With DFT-PBE, we obtain for Cd2Hg2SeTe3 (Pmm2, No. 25) a formation enthalpy of -0.32 eV/atom.